Calculated properties

removal of one neutral oxygen atom from IrO2F2⁺ in vacuum to leave IrOF2⁺ | ωB97M-V//ωB97X-D3(BJ) (remark: not checked against measurements) | dissociation energy at 0 K: 2.53 eV
reaction Ru(C4H6)(CO)2⁺(g) → Ru(C4H6)(CO)⁺(g) + CO(g), ligand: butadiene | ωB97M-V//ωB97X-D3(BJ) (remark: not checked against measurements; far from the other functionals) | dissociation energy at 0 K: 1.66 eV